DFT results

[HSEsol] (11-20) HfLaSbO6 surface (P312), 10.8 Å thick film: calculated VBM–CBM gap = 4.41 eV
[HISS] Pb2UTeO8 (P21/c): calculated VBM–CBM gap = 4.52 eV
[DFT (LDA)] Ga3Al3Ag2Ca2 (C2): calculated VBM–CBM gap = 0.00 eV
[HISS] GaInSe2 (Pmm2), nanosheet, 1 ML: calculated VBM–CBM gap = 2.81 eV